We ran HSE06 on aluminum-site technetium (Tc$_\text{Al}$) in AlN (charge +2, spin 1, about C3v symmetry, nucleus: Al with 4 N at 1.86 to 1.97 Å, 3.07 Å from the atom with the most spin, mean of 3 alike) (remark: the isotropic part lacks core polarization) and found that its isotropic hyperfine parameter a for ²⁷Al is 11.8 MHz and its ²⁷Al anisotropic hyperfine constant b (A∥ = a + 2b) is 1.49 MHz.